Calculated properties

## Rb$_4$CdAs$_2$ [R$\bar{3}$m]
LAK results
remark: doubtful: it includes the strain energy of another functional's geometry
enthalpy of formation: -0.53 eV atom⁻¹

## ordered W$_{2.5}$Mo$_{0.5}$Ni [P$\bar{4}$m2]
OFR2 results
remark: doubtful: it includes the strain energy of another functional's geometry
enthalpy of formation: 0.13 eV atom⁻¹